Simulation summary

Compound & Method & Formation energy [eV atom⁻¹] \\
\hline
L12-ordered Fe$_{3}$Pt & SevenNet-l3i5 (machine-learned potential) & -0.15 \\